We ran DFT-PBEsol on AcAg2BSeS3 in P1 and found that its bulk elastic modulus is 75 GPa.
When BAl2N3 in Cmc21 is calculated with DFT (r2SCAN), the bulk elastic modulus is 255 GPa.
We ran DFT-PBEsol on AuZnGa in P-62m and found that its bulk elastic modulus is 95 GPa.
We ran DFT-PBEsol on NbMo5Ir2 in P-4m2 and found that its bulk elastic modulus is 293 GPa.
We ran DFT (r2SCAN) on CaAs2O6 in C2/m and found that its bulk elastic modulus is 32 GPa.
When TaVPd10 in C2/m is calculated with DFT-PBEsol, the bulk elastic modulus is 213 GPa.
We ran DFT-PBEsol on K3RbPd2O4 in Cm and found that its bulk elastic modulus is 60 GPa.
We ran DFT-PBEsol on Sc4PAsBiSb in P2/m and found that its bulk elastic modulus is 82 GPa.